Fe5Si [C2/m] | N12 | net magnetization 1.58 μB per atom
Co4Ni5 [I4/mmm] | HSE06 | net magnetization 1.30 μB per atom
hexagonal Gd2O3 | mBEEF | net magnetization 2.80 μB per atom
Cd3Mn3Se4Te2 [P3m1] | LDA (remark: not the ground state) | net magnetization 1.23 μB per atom
LaTiZnGe2 [I-4m2] | r²SCAN | net magnetization 0.15 μB per atom
MnRu2Sn [P4/mmm] | LDA | net magnetization 0.78 μB per atom
RhCu [P4/mmm] | r²SCAN | net magnetization 0.50 μB per atom
Pt2CoIn [P4/mmm], constrained to the Pt2AuIn lattice | MS1 | net magnetization 0.49 μB per atom